Within PBEsol+DMFT at 600 K, paramagnetic, Cu3Ni2SbO6 in C2/m, #12 (double counting: following, kelvin: 600) is found to have a paramagnet's gap by DMFT of 1.3 eV, a paramagnet's largest lasting local moment along one axis by DMFT of 1.9 μB and a largest instantaneous local moment along one axis by DMFT of 1.92 μB.
Within PBEsol+DMFT at 600 K, paramagnetic, BaMnAsH in P4/nmm, #129 (double counting: following, kelvin: 600) is found to have a paramagnet's gap by DMFT of 1.1 eV, a paramagnet's largest lasting local moment along one axis by DMFT of 4.6 μB and a largest instantaneous local moment along one axis by DMFT of 4.64 μB.
MnCoSi2 in P2_1, #4 (double counting: fixed, kelvin: 600) was studied in PBEsol+DMFT at 600 K with a fixed double counting, paramagnetic, where its paramagnet's gap by DMFT equals 0.0 eV, its mass enhancement by DMFT equals 1.6, its electronic heat capacity coefficient γ by DMFT, per formula unit equals 11.0 mJ/(mol K²), its paramagnet's largest lasting local moment along one axis by DMFT equals 0.6 μB and its largest instantaneous local moment along one axis by DMFT equals 1.92 μB.
KFeNiAs2 in P4/nmm, #129 (double counting: fixed, kelvin: 600) was studied in PBEsol+DMFT at 600 K with a fixed double counting, paramagnetic, where its paramagnet's gap by DMFT equals 0.0 eV, its mass enhancement by DMFT equals 2.5, its electronic heat capacity coefficient γ by DMFT, per formula unit equals 32.7 mJ/(mol K²), its paramagnet's largest lasting local moment along one axis by DMFT equals 1.5 μB and its largest instantaneous local moment along one axis by DMFT equals 2.25 μB.
Within PBEsol+DMFT at 1200 K with a fixed double counting, paramagnetic, YCo5 in P6/mmm, #191 (double counting: fixed, kelvin: 1200) is found to have a paramagnet's gap by DMFT of 0.0 eV, a mass enhancement by DMFT of 2.0, an electronic heat capacity coefficient γ by DMFT, per formula unit of 79.9 mJ/(mol K²), a paramagnet's largest lasting local moment along one axis by DMFT of 1.0 μB and a largest instantaneous local moment along one axis by DMFT of 1.61 μB.
MnRuBr5 in Cm (double counting: following, kelvin: 600) was studied in PBEsol+DMFT at 600 K, paramagnetic, where its paramagnet's gap by DMFT equals 0.4 eV, its paramagnet's largest lasting local moment along one axis by DMFT equals 4.8 μB and its largest instantaneous local moment along one axis by DMFT equals 4.86 μB.
Within PBEsol+DMFT at 600 K with a fixed double counting, paramagnetic, LaMnGa3 in I-4m2, #119 (double counting: fixed, kelvin: 600) is found to have a paramagnet's gap by DMFT of 0.0 eV, a paramagnet's largest lasting local moment along one axis by DMFT of 3.5 μB and a largest instantaneous local moment along one axis by DMFT of 3.68 μB.
Sr2NiRuO6 in I4/m, #87 (j: 0.3, double counting: following, kelvin: 600) was studied in PBEsol+DMFT at 600 K with J = 0.3 eV, paramagnetic, where its paramagnet's gap by DMFT equals 0.0 eV, its paramagnet's largest lasting local moment along one axis by DMFT equals 1.4 μB and its largest instantaneous local moment along one axis by DMFT equals 2.01 μB.